Calculated properties

- HfOSe (#198): r2SCAN+rVV10 mass per unit volume 9.38 g cm⁻³, formation energy with respect to competing phases 46 meV/atom, crystal binding energy relative to isolated atoms 6.74 eV per atom